DFT results

Compound, Space group, Method, Result
ZrIrB4, Pbam, r2SCAN, DOS at E_F with SOC 0.30 per eV per atom; cohesive energy E_c including the spin-orbit interaction 6.67 eV/atom
CaNi2Sn2, I4/mmm, r2SCAN, DOS at E_F with SOC 0.60 per eV per atom